| formula | space group | case | method | remark | result |
|---|---|---|---|---|---|
| layered hexagonal (held flat) Al0.67Sc0.33N with Lu on 8.33% of the cation sites | - | stress-free, one quasi-random Al28Sc16Lu4N48 cell | r2SCAN+rVV10 | the same calculation in HSE06 missed its lab check | calculated electronic band gap (counting any defect levels) 1.56 eV |
| chromium-doped AlN, hexagonal BN-like polymorph with planarity enforced, 4.17% cation-site doping | - | σ = 0, single SQS configuration, Al46Cr2N48 | r2SCAN+rVV10 | - | unit-cell volume per cation site 19.46 Å3; unit-cell c/a ratio 1.251; net spin moment per supercell from a spin-parallel start 6 Bohr magnetons |
| gas-phase dissociation InMe(Me-amd) → InMe + Me-amd | - | Me-amd: N,N'-dimethylacetamidinato | ωB97M-V//ωB97X-D3(BJ) | not checked against measurements | 0 K bond dissociation energy 1.93 eV |
| zinc-blende indium phosphide | F-43m, cubic | C_P-H_i pair, charge 0, C3v symmetry, atom: the defect's H, with 1 C as neighbours | r²SCAN | - | on-site force constant along the stiffest axis (all other atoms fixed) 27.8 eV/Å²; self-force constant along the middle principal axis with the rest of the lattice frozen 1.54 eV/Å²; on-site force constant along the softest direction (all other atoms fixed) 1.54 eV/Å²; harmonic zero-point energy difference (H minus D) 71 meV |
| SiO2(101) (α-cristobalite, single SiOH: 4.9 nm⁻²) | - | O atom (in HHfI2O; bonded to H and Hf; accepting an H bond from O) of the adsorbed product of the step O-HfI3* + H2O → O-HfI2(OH)* + HI (earlier: HfI4 binds at O-H and loses I as HI), adsorbed at an areal density of 0.61/nm² | HSE06 ΔSCF on r2SCAN+rVV10 geometries | its lab check passed, but had no case like this; the product may have lower forms | O 1s XPS peak position on a binding-energy scale zeroed at the adsorbate-free surface's vacuum level and calibrated with one measured line 537.85 eV; ΔEB(O 1s) relative to the substrate line -0.10 eV |
| Cu (copper) | Fm-3m, cubic | shear plane (001), shear direction [100], remaining stresses zero | GGA-PBEsol | - | Cauchy shear stress at 12.2% shear strain 7.03 GPa; Cauchy shear stress at 14% shear strain 5.43 GPa |
| transition state 1 of the Si(GeH3)2(OH)-GeH3 + OH⁻ reaction in water (Si–Ge scission, cluster model of SiGe) | - | 3 further explicit waters, etchant at 1 mol/L, associative path; at this point: Si-O forms | B3LYP-D4/C-PCM | - | Si-Ge bond distance (bond to the leaving group) 2.392 angstrom; unsigned wavenumber of the imaginary mode 68 1/cm; forming Si–O bond distance 2.608 angstrom; ∠(forming bond, bond to LG) 77 deg |
| fragmentation of a free YBr molecule into Y⁺ + Br⁻ by inelastic electron scattering | - | - | r2SCAN-D4//ωB97X-D3(BJ) | not checked against measurements; a ground state's spin is unsure | Eth (thermochemical, 0 K) 7.15 eV |
| amorphous In2O3 | - | In atom (bonded to 5 O at 2.08 to 2.23 Å), defect-free, quenched sample 3 | LAK on r2SCAN geometries | such values missed their lab check, which had only other elements; a learned potential made the glass | indium-115 quadrupolar coupling C_Q -145 MHz |
| hydroxylated monoclinic HfO2(-111), with 2.3 terminal OH and 2.3 bridging OH per nm² | - | surface Hf atom (bonded to 6 O, and to O of the adsorbate; 1.8 Å below the adsorbate-free surface's top heavy atom) beside the adsorbed product of the step (O)2Hf(NEtMe)2* + H2O → (O)2Hf(NEtMe)(OH)* + HNEtMe (earlier: Hf(NEtMe)4 binds at O-H and loses NEtMe as HNEtMe, then the grafted group loses NEtMe as HNEtMe to another O-H), coverage 0.76 per nm² | r2SCAN on r2SCAN+rVV10 geometries | the product may have lower forms | Bader charge on Hf in the ground state 2.66 e; q_Bader(Hf) with the core hole (hole charge included) 2.81 e |
| Cl interstitial in low-density amorphous InGaZnO4 (5.24 g/cm³) | - | charge -1, as a chloride ion, with Cl bonded to Zn at 2.47 Å, In at 2.64 Å, In at 2.71 Å | r²SCAN | a learned potential made the glass | highest harmonic wavenumber of the defect with the host atoms frozen 248 1/cm; net atomic charge of that Cl from Bader analysis -0.67 e |
| bare (0001) surface of α-Al2O3 | - | surface Al atom (bonded to 3 O, and to N of the adsorbate; 0.5 Å above the adsorbate-free surface's top heavy atom) beside reacted Ta(NMe2)5 (split into C8H24N4Ta (on Al and O) and C2H6N (on Al)), adsorbed at an areal density of 0.73/nm² | HSE06 ΔSCF on r2SCAN+rVV10 geometries | its lab check passed, but had no case like this; its calibration, in a metal, may not carry over; other products may be lower | Al 2p3/2 XPS peak position on a binding-energy scale zeroed at the adsorbate-free surface's vacuum level and calibrated with one measured line 77.24 eV |
| the aqueous half-reaction [MoO2(H2O)4]²⁺ + H⁺ + e⁻ ⇌ [MoO(OH)(H2O)4]²⁺ | - | - | ωB97M-V/SMD//B3LYP-D4 with 12 explicit outer waters | the method's mean absolute error on like measurements is 0.19 V | standard electrode potential relative to the standard hydrogen electrode (SHE) 0.54 V |
| the reaction ScCpCl* → ScCl* + (Cp)* on Sc/Si-terminated ScSi(010) (axes c < a < b) | - | - | harmonic transition-state theory on rev-vdW-DF2 | this method missed its lab check on barriers; the program warned about an electronic state; a much lower path may exist | log10 of the forward rate constant in s⁻¹ at 200 °C -2.9; log10 of the forward rate constant in s⁻¹ at 300 °C 0.0; log10 of the forward rate constant in s⁻¹ at 400 °C 2.1; log10 of the site-normalized backward rate constant in s⁻¹ at unit coverages, 300 °C 8.4 |
| gaseous Sb(OH) | - | name: hydroxoantimony | binary-encounter-Bethe (BEB) theory on Hartree-Fock orbitals with an ωB97M-V threshold | not checked against measurements | total electron ionization cross section at 10 eV 0.492 Å²; total electron ionization cross section at 12 eV 1.07 Å²; total electron ionization cross section at 15 eV 1.99 Å²; total electron ionization cross section at 20 eV 3.39 Å²; total electron ionization cross section at 30 eV 5.16 Å²; total electron ionization cross section at 50 eV 6.28 Å² |
| HfZrO4 | Pc | Y on Hf's site next to interstitial H, polar orthorhombic phase, Hf and Zr in alternate (001) planes, charge -2, C1 symmetry, local vibrational mode: the 2nd highest of 3 | RPBE at r2SCAN's lattice | - | harm. freq. 1190 1/cm |
| beta-Si3N4 | P63/m | interstitial O next to interstitial O, charge 0, on the N site with 3 Si at 1.73 to 1.74 Å, atom: O with 2 Si at 1.58 to 1.83 Å, part of the defect | r2SCAN ΔSCF | such values missed their lab check | O 1s core-level shift with respect to O_N in the +1 charge state -3.31 eV; initial-state contribution to the O 1s core-level shift relative to substitutional O on the N site in charge state +1 -3.40 eV; final-state component of the O 1s CLS (vs. O_N with q = +1) 0.09 eV |
| amorphous In-Ga-Zn-O (In:Ga:Zn = 1:1:2) | - | O atom (neighbours Ga at 1.83 Å (which has 4 O), Zn at 2.16 Å (5 O), Zn at 2.18 Å (5 O), In at 2.19 Å (5 O); 3.35 Å from the defect) at an O vacancy (charge +2; the missing O was bonded to 2 In and 2 Zn; nearest metals Zn at 1.7 Å, In at 2.6 Å, Ga at 3.0 Å, Zn at 3.1 Å and Zn at 3.2 Å), 1 eV broadening, energies calibrated against the measured ZnO peak | r2SCAN with half a core hole | not checked against measurements; a learned potential made the glass; includes a lasting rearrangement of the glass | O K-edge absorption intensity at the top of peak 1 of 4 (as a cross section) 1.18 Mb; maximum cross-section σ_max of O K-edge absorption peak 2 of 4 1.05 Mb; σ_abs at the 3rd of 4 O K-edge peaks 0.54 Mb; O K-edge NEXAFS peak height (absolute cross section, 4th of 4 peaks) 0.53 Mb |
| zinc-blende Si0.5Ge0.5 | - | point defect N_Si, chemically ordered alloy, total spin moment of 1 μ_B in the 0 charge state and 0 μ_B in the -1 charge state, with the -1 state in a metastable geometry | HSE06 | the same atoms are lower as another defect; such barriers missed their lab check, and real ones can be far lower | Eb,n (classical, CC diagram, q = 0 before capture) 0.26 eV; Marcus barrier for electron capture in charge state 0 0.24 eV |
| 6-atom ruthenium nucleus on clean θ-TaN(0001) (Ta-terminated) | - | lowest-energy isomer identified, without surface reaction | r2SCAN+rVV10 | this method missed its lab check; a larger cell may hold a lower, longer shape; the program warned about an electronic state; the slab's magnetism may be an artefact | binding energy of one atom to the rest of the adsorbed cluster, relative to an isolated adatom (positive if bound) 0.00 eV; splitting energy into 4-atom + 2-atom adsorbed clusters 0.18 eV |
| bond scission of adsorbed CH3C(CH2)C(CH3)CH2O that gives CH3C(CH2)C(CH3)CHO* and H* on ruthenium (10-15) | - | - | r2SCAN+rVV10//rev-vdW-DF2 | the same calculation in rev-vdW-DF2 missed its lab check | forward barrier Ea,fwd, referenced to the adsorbed reactant 0.72 eV |
| TiN (titanium nitride) | Fm-3m, cubic | freestanding 3.06-nm-thick (111)-oriented thin film, 25-atomic-layer slab with two Ti-terminated surfaces | PBEsol on rescaled r2SCAN geometries | not checked against measurements | energy ΔE above the bulk crystal at T = 0 K with Ti metal as the reservoir for atoms in excess of stoichiometry 0.070 eV atom⁻¹; excess energy per unit nominal surface area at 0 K with metallic titanium as the reference for surplus atoms 1.83 J/m² |
| uncovered (110) face of molybdenum | - | surface Mo atom (bonded to H and 10 Mo, and to C of the adsorbate; level with the adsorbate-free surface's top heavy atom) beside the adsorbed product of the step OMe* → H2C=O* + H* (earlier: OMe is adsorbed alone), adsorbed at an areal density of 0.89/nm² | r2SCAN+rVV10 | the product may have lower forms | Mo–H bond length 2.07 angstrom; shortest Mo–Mo bond length 2.64 angstrom; longest Mo-Mo bond distance 3.28 angstrom; surface–adsorbate Mo–C bond length 2.27 angstrom |
| ZrO2 in the tetragonal P42/nmc phase with 9.38% scandium and 9.38% vanadium substitution on the cation sublattice | - | σ = 0, single SQS configuration, Zr26Sc3V3O64 | GGA-PBEsol | the same calculation in r2SCAN+rVV10 missed its lab check; the cell is held, and may deform if free | orientationally averaged static dielectric constant, clamped cell 51.8; minimum principal static dielectric constant (clamped, constant strain) 22.8; intermediate principal clamped static permittivity ε^S 49.0; maximum principal value of the clamped static dielectric tensor (constant strain) 83.5 |